Cu2SnS4 in R-3m; r2SCAN meta-GGA; calculated density 4.59 g/cm^3; formation energy ΔE_cp relative to the most competing phases 35 meV per atom; crystal binding energy relative to isolated atoms 3.63 eV per atom; density of states at the Fermi energy 0.26 per eV per atom